DFT results

transition state 1 of the TaO(OH)2-OTaO(OH)2 + H2PO4⁻ reaction in water (Ta–O scission, cluster model of Ta2O5) (3 further explicit waters, etchant at 1 mol/L, a path on which the metal first binds the new group; at this point: Ta-O forms) was studied in ωB97M-V/SMD//B3LYP-D4, where its Ta–O(leaving group) Wiberg bond index equals 1.02.